Simulation summary

Formula & Space group & Case & Functional & Remark & Result \\
\hline
Cu2 Ga1 O4 Sc1 & No. 164 & neutral hydrogen at an interstitial site, calculated in a cell of 32 atoms & PBE & doubtful & computed max. energy gap near EF 0.209 eV \\
Hf1 Ni2 Sn2 Zr1 & No. 160 & - & LAK & - & computed max. energy gap near EF 0.667 eV; computed HOMO-LUMO gap 0.667 eV \\
anti-bixbyite triberyllium diphosphide & - & aluminum-for-beryllium substitution, site fraction 1/24 & r²SCAN & - & computed max. energy gap near EF 1.130 eV; computed HOMO-LUMO gap 0.000 eV \\
Cd2 Cl1 P1 & No. 160 & selenium-for-chlorine substitution, +2.4% biaxial strain in the (0001) plane (indexed on the ordered cell), 1 in 7 & PW91 & - & computed max. energy gap near EF 0.493 eV; computed HOMO-LUMO gap 0.000 eV \\